Computed values

formula & case & theory & normal translational energy E_n of S at time 7.62 fs [eV] & normal translational energy E_n of S at time 15.91 fs [eV] & normal translational energy E_n of S at time 23.9 fs [eV] & normal translational energy E_n of S at time 35.81 fs [eV] & normal translational energy E_n of S at time 51.76 fs [eV] & normal translational energy E_n of S at time 69.76 fs [eV] \\
\hline
reconstructed clean monoclinic HfO2(001) after replacing O with S at a density of 0.9 per nm² & recoil ejection of S from the surface, single trajectory, topmost S bonded to 3 Hf atoms of the slab and given 8.566 eV of kinetic energy along the outward normal, 1.06 nm² supercell, T = 0 K & r2SCAN molecular dynamics & 7.78 & 5.96 & 4.23 & 2.40 & 1.37 & 0.94 \\